{"compound": "(010)-oriented In2TiF6 surface", "space_group": "C2/m, #12", "system": "7.5 Å thick", "method": "HSEsol", "ionization potential [eV]": 6.80}
{"compound": "Cs2Zn3Cd5P2As4", "space_group": "Fmm2, #42", "method": "r²SCAN", "mean nearest-neighbour (NN) distance of cadmium for a coordination number of 4 [Å]": 2.707}